DFT results

mBJ gives In2GeSiO7 in Cm an electron effective mass m* of 0.40 m_0. SevenNet-l3i5 (machine-learned potential) predicts that RuFeS4 in P2/m (under biaxial strain of +1.5% in the (010) plane) has a cell volume per atom of 15 Å^3/atom. r2SCAN predicts that KTlCl2 in P-3m1 has a lowest optical-branch frequency at the BZ center (negative for an imaginary mode) of 42.31 cm^-1. PBE predicts that AuCo4GaS8 in F-43m (under an applied pressure of 8 GPa) has a cell volume per atom of 15 Å^3/atom.